DFT-r2SCAN run on famatinite-type Cu3AsSe4, strained +1.8% in shear between [100] and [001] finished: average nearest-neighbor distance ⟨dNN⟩ = 2.390 Å, shortest Cu–neighbor distance in the first coordination shell = 2.378 Å, maximum first-shell bond length around copper = 2.409 Å
DFT-r2SCAN run on V3WTi2C6 (No. 12), in the unit cell of Nb3WTi2C6 finished: average nearest-neighbor distance ⟨dNN⟩ = 2.177 Å, average distance from the V site to its 6 nearest neighbors = 2.188 Å
DFT-r2SCAN run on IrRu6 (No. 166), in the unit cell of IrCo6 finished: average nearest-neighbor distance ⟨dNN⟩ = 2.512 Å, average distance from the Ru site to its 12 nearest neighbors = 2.540 Å
DFT-PBEsol run on AuAg (No. 11), in the unit cell of AuIn finished: average nearest-neighbor distance ⟨dNN⟩ = 2.809 Å, average distance from the Ag site to its 7 nearest neighbors = 2.925 Å
DFT-PBEsol run on ordered Na0.5Li0.5PbCl3 (No. 146), in the unit cell of NaLiSn2Cl6 finished: average nearest-neighbor distance ⟨dNN⟩ = 2.649 Å, mean distance between the Pb site and its first-shell neighbors = 2.864 Å
DFT-HSE06 run on beta-tridymite silica (No. 194), strained +3.6% in shear between [1-100] and [0001] finished: average nearest-neighbor distance ⟨dNN⟩ = 1.600 Å, shortest Si–neighbor distance in the first coordination shell = 1.596 Å, maximum first-shell bond length around silicon = 1.608 Å
DFT-r2SCAN run on SrPd3Cu2 (No. 191), in the unit cell of SrPd3Au2 finished: average nearest-neighbor distance ⟨dNN⟩ = 2.822 Å, average distance from the Cu site to its 6 nearest neighbors = 2.749 Å
DFT-HSE06 run on strontium peroxide (SrO2) (No. 15), strained +0.75% in shear between [010] and [001] finished: average nearest-neighbor distance ⟨dNN⟩ = 1.833 Å, shortest O–neighbor distance in the first coordination shell = 1.478 Å, maximum first-shell bond length around oxygen = 1.478 Å